* Al (Fm-3m), Ge migration by the vacancy mechanism, path: the lowest for long-range travel, on Al's site, paired with a vacancy of Al: DFT-PBEsol activation barrier for hopping 0.65 eV
* Al$_8$Mo$_3$ (#12), V_Al-V_Mo divacancy, cell with β = 101°: DFT-PBEsol (remark: the same calculation in r2SCAN missed its lab check on diffusion in compounds; a lower path may exist) migration energy along the b axis 3.12 eV, E$_f$ + E$_m$ for diffusion along [010], stoichiometric crystal at 300 °C 6.10 eV, b-direction migration barrier E$_m$ (reference: lowest metastable intermediate on the path) 2.62 eV, migration energy E$_m$ (∥ c) 3.77 eV, c-axis diffusion activation energy Q, E$_f$ + E$_m$, stoichiometric composition at 300 °C 6.74 eV, migration barrier along the c axis relative to the lowest metastable state on the path 3.35 eV
* rhodium self-interstitial diffusion along a symmetrical Σ5 (310)/[001] tilt boundary in CsCl-structured RhAl: DFT-PBEsol (remark: not checked against measurements; a path might leave an antisite behind; may depend on the cell's width) migration barrier E$_m$, [1$\bar{3}$0] direction 4.08 eV, migration barrier along the easiest direction, referenced to bulk 1.42 eV, migration barrier in the easiest direction minus the bulk's, plus the segregation energy -5.06 eV
* WN (#221), interstitial manganese diffusion: PBEsol on r²SCAN geometries (remark: not checked against measurements; a lower path may be missing) 3D migration barrier 5.65 eV, highest saddle-point energy along the Mn diffusion path relative to bulk Mn 5.58 eV
* WSi$_2$ (#139), interstitial nickel diffusion: DFT-r2SCAN (remark: not checked against measurements; a lower path may be missing) in-plane migration barrier, (001) plane 3.95 eV, upper limit on the migration energy for diffusion in all three dimensions 4.23 eV
* diffusion of the interstitial H along the Σ5 (210)[001] symmetric tilt grain boundary in L12 Al3Sc: RPBE (remark: not checked against measurements) migration barrier E$_m$, [001] direction 0.38 eV, migration barrier E$_m$, [1$\bar{2}$0] direction 0.47 eV, migration barrier along the easiest direction, referenced to bulk 0.23 eV, migration barrier in the easiest direction minus the bulk's, plus the segregation energy -0.21 eV
* θ-Al$_2$O$_3$ (#12), interstitial hydrogen diffusion, path: the lowest for long-range travel along one line, charge +1: DFT-PBEsol (remark: not checked against measurements) activation barrier for hopping 0.18 eV, ΔV$_m$ (> 0 if the migration barrier rises under compression) -1.6 Å^3, slope of migration energy vs. tensile biaxial strain in the (001) plane 31 meV/%, dE_m/dε (uniaxial stress ∥ [100], tensile ε > 0) 15 meV/%
* ZrN (#225), sodium diffusion by exchange with a vacancy, on Zr's site, paired with a vacancy of Zr: DFT-r2SCAN (remark: not checked against measurements; activation energies built on it missed their lab check) 3D migration barrier 3.84 eV, energy of the highest solute–vacancy exchange transition state above the lowest-energy solute–vacancy pair 2.29 eV
* Cu (#225), vacancy-assisted diffusion of substitutional titanium on copper sites, path: the lowest for long-range travel: DFT-r2SCAN activation barrier for hopping 0.72 eV
* monoclinic HfO$_2$, interstitial carbon diffusion, path: the lowest for long-range travel along one line, charge +4: DFT-r2SCAN (remark: not checked against measurements) activation barrier for hopping 0.66 eV
* Mo$_2$N (#141), interstitial titanium diffusion: DFT-r2SCAN (remark: not checked against measurements; the host's order may not be its lowest; the perfect host can distort, which makes this less sure; a lower, rearranged form of the interstitial may be missing; a lower path may be missing) activation energy for migration in the [100] direction 0.36 eV, 3D migration barrier 0.62 eV, highest saddle-point energy along the Ti diffusion path relative to bulk Ti 4.88 eV
* the Al vacancy on Al-terminated P6/mmm Zr4Al3(0001), ideal cut, lowest-energy termination: DFT-PBEsol (remark: the same calculation in r2SCAN missed its lab check on pure metals' adatoms) saddle-point energy for migration relative to the initial site 1.07 eV, effective diffusion barrier, formation energy plus migration barrier, stoichiometric crystal at 300 °C 2.30 eV